Simulation summary

TiAs (space group P6_3/mmc), (10-10) surface, terminated by As (out of Ti2As) over 2 Ti (out of Ti2As) and 2 As
functional: r2SCAN meta-GGA
isotropic part of the surface stress tensor (positive for tension): 1.0 N/m

TiWCu (space group P4/nmm), (100) surface, ending in half a plane of TiWCu over TiWCu
functional: r2SCAN meta-GGA
isotropic part of the surface stress tensor (positive for tension): 2.5 N/m